Calculated properties

r²SCAN run on Au3NiY2 [Pmm2] finished: reflectance (450 nm) = 47 %, reflectance (550 nm) = 53 %, reflectance (633 nm) = 58 %, reflectance (650 nm) = 59 %
r²SCAN run on SrAg2HfF8 [Pmmm] finished: field gradient Vzz (Ag) = 4.33 ×10²¹ V/m², field gradient's asymmetry (Ag) = 0.44, field gradient Vzz (Sr) = 6.97 ×10²¹ V/m², field gradient's asymmetry (Sr) = 0.84, quadrupole coupling size (Sr) = 51.4 MHz, highest NQR line (Sr) = 8.05 MHz
r2SCAN+U run on CoO6TeZn [P-31c] finished: distance to the next valence band of its spin = 0.00 eV
r2SCAN+rVV10 run on Cl12La7Zn [R-3] finished: electron density of states mass = 2.3 m_e, effective density of conduction states at 300 K = 8.5e+19 per cm³, distance to the next conduction band of its spin = 0.28 eV, hole mass = 0.51 m_e, hole density of states mass = 2.2 m_e, effective density of valence states at 300 K = 8.2e+19 per cm³
r²SCAN run on Y5Ni2Sb [I4/mcm] finished: formation energy = -0.56 eV/atom
r2SCAN+U run on CoFe(PO4)2 [P21/m] finished: energy above hull = 31 meV/atom, density = 3.72 g/cm³
r²SCAN run on LaRh2Pt [R-3m] finished: interband ε2 (0.5 eV) = 68, interband ε2 (0.75 eV) = 68, interband ε2 (1 eV) = 53, interband ε2 (1.25 eV) = 48, interband ε2 (1.5 eV) = 42, interband ε2 (2 eV) = 26
r2SCAN+rVV10 run on AuFrS2 [Cmcm] finished: field gradient Vzz (Fr) = -15.4 ×10²¹ V/m², field gradient's asymmetry (Fr) = 0.51, field gradient Vzz (S) = -17.2 ×10²¹ V/m², field gradient's asymmetry (S) = 0.22, quadrupole coupling size (S) = 28.8 MHz, highest NQR line (S) = 14.5 MHz
r2SCAN+U run on CoMg30O32V [P4/mmm] finished: formation energy = -2.96 eV/atom
r2SCAN+rVV10 run on Sr2ZnP2 [Cmc21] finished: shear modulus = 29.5 GPa, Young's modulus = 74.4 GPa, Poisson ratio = 0.26, density = 4.02 g/cm³, hydrostatic bulk modulus = 51.2 GPa, universal anisotropy index = 1.1
r2SCAN+rVV10 run on C8H3B2Br4MnO3 [P-1] finished: nearest neighbours (H–C) = 1.08 Å, nearest neighbours (C–O) = 1.15 Å, nearest neighbours (C–C) = 1.40 Å, nearest neighbours (B–C) = 1.53 Å, nearest neighbours (Mn–C) = 1.78 Å, nearest neighbours (B–Br) = 1.91 Å
r²SCAN run on TiCoZn2 [Pmmn] finished: field gradient Vzz (Ti) = 3.03 ×10²¹ V/m², field gradient's asymmetry (Ti) = 0.73, quadrupole coupling size (Ti) = 18.1 MHz, highest NQR line (Ti) = 3.66 MHz, field gradient Vzz (Co) = 2.54 ×10²¹ V/m², field gradient's asymmetry (Co) = 0.60